Calculated properties

r2SCANh predicts that CuPS in Pnma has a calculated electronic band gap of 0.49 eV. r²SCAN gives LuScRh<sub>2</sub>(111) in Fm-3m a surface formation energy of 1.87 J m⁻². r²SCAN gives the (11-20) surface of Mn2Ga2Si in P-3m1 a surface formation energy of 1.26 J m⁻². HSE06+D3 predicts that Cu<sub>2</sub>ZnGeTe<sub>3</sub>Se in Cm has a cell volume per atom of 24.8 A^3/atom.